First-principles data

A Si-on-C antisite complexed with an O interstitial in 4H-SiC (at the h site of C, total magnetic moment 1 μ_B for q = -1 and 0 μ_B for q = -2) was studied in DD-r2SCAN (remark: one charge is never the lowest (negative U); such values missed their lab check), where its Franck–Condon energy E$_{FC}$ in final charge state -1, from the ground-state geometry of initial charge state -2 equals 0.77 eV, its dimensionless Huang–Rhys coupling constant S for the defect relaxing in charge state -1 from its charge -2 geometry equals 16, its ħω_eff, charge state q = -1, along the -1/-2 configuration coordinate equals 45 meV, its Franck–Condon energy E$_{FC}$ in final charge state -2, from the ground-state geometry of initial charge state -1 equals 0.78 eV, its dimensionless Huang–Rhys coupling constant S for the defect relaxing in charge state -2 from its charge -1 geometry equals 16 and its ħω_eff, charge state q = -2, along the -1/-2 configuration coordinate equals 44 meV.